Calculated properties

We ran DFT-PBEsol on the Cu impurity in the coherent twin boundary (Σ3 [1-10](111) symmetric tilt) of FCC Rh (1.33 at/nm² of solute) (remark: the same calculation in r2SCAN missed its lab check) and found that its lowest segregation energy E_seg,min with respect to the most stable solute site in bulk Rh (negative if bound) is -0.11 eV.